{"compound": "Rb4I3BrF4", "space_group": "Amm2", "method": "r²SCAN+D3(BJ)-ATM", "wavenumber of the lowest-lying optical phonon at the Brillouin zone centre (negative if imaginary) [cm^-1]": 31.60, "average electronic part of the relative permittivity": 2.861, "n∞ (orientational average)": 1.691}
{"compound": "NiRe2O8", "space_group": "P-3m1", "system": "+1% biaxial strain in the (0001) plane", "method": "rVV10", "wavenumber of the lowest-lying optical phonon at the Brillouin zone centre (negative if imaginary) [cm^-1]": -29.13}
{"compound": "Cu3O", "space_group": "P6322", "method": "r²SCAN", "wavenumber of the lowest-lying optical phonon at the Brillouin zone centre (negative if imaginary) [cm^-1]": 75.38}
{"compound": "AlMgSr2", "space_group": "P4mm", "method": "SevenNet-0 (machine-learned potential)", "wavenumber of the lowest-lying optical phonon at the Brillouin zone centre (negative if imaginary) [cm^-1]": 46.65}